Computed values

In₅GaAs₂Sb₄ in Pm, #6 (ε_[010] = -0.5%, uniaxial) was studied in PET-OMAD-S (machine-learned potential), where its volume equals 25.0 Å³/atom. Ni₅Co₂Cu₄ in Cm, #8 was studied in PBEsol, where its volume equals 10.7 Å³/atom.